formula	space group	system	functional	result
Li2ZnSnS4	Pc	Pb substituting for Li (site 1 of 2), 1 in 8	EV93	net spin magnetic moment per cell 0.993 μ_B; max. atomic spin moment m_s 0.246 μ_B
rhombohedral ordered In0.75Ga0.25Se0.75S0.25	R3m, rhombohedral	neutral S on the Se site (site 3 of 3), 32 atoms per supercell	r2SCANh	calculated widest DOS gap near the Fermi level E_F 1.383 eV; calculated E_LUMO − E_HOMO 1.383 eV
tetragonal Pt4Ag5 intermetallic	I4/mmm, tetragonal	(100) surface, 8.5 Å thick film	r2SCAN+SOC	work function Φ 4.54 eV
orthorhombic Zr2TiCo3Cu6 intermetallic	Fmmm, orthorhombic	-	r2SCAN	E_form -0.09 eV/atom
PbSe2	Pa-3	(110) surface, 7.6 Å film	PBEsol	specific surface energy 0.34 J/m²
CuGeP2	I-42d	-	PBEsol	min. optical phonon freq. at Γ (imag. as negative) 97.34 cm^-1
hexagonal ordered Zr3Ga0.5Al0.5	P-6m2, hexagonal	-	rev-vdW-DF2	density of states N(E) averaged over approximately E_F ± 0.4 eV 0.879 states/eV per atom
Ag3AsSe4	Pmn21	(100) surface, 11.9 Å film	PBEsol	specific surface energy 0.26 J/m²